First-principles data

MgZnCdO$_{3}$ (Cm, #8); DFT (LDA) (remark: doubtful: it includes the strain energy of another functional's geometry); energy of mixing from MgZn2O3 and MgCd2O3 in the P3m1 structure: 0.735 meV/atom